{"formula": "CoMg4Sc2", "sg": "I4/mmm", "xc": "r2SCAN", "magnetic moment [μB per atom]": 0.00}
{"formula": "Br7Re3Se7", "sg": "P31c", "xc": "r2SCAN+rVV10", "magnetic moment [μB per atom]": 0.00}